Computed values

- Fe3 Ge2 Si1 Ti3 (space group #189): r2SCAN meta-GGA volume 13.7 Å³ per atom
- TlScCr2O8 (space group P-3m1): r2SCAN meta-GGA volume 16.7 Å³ per atom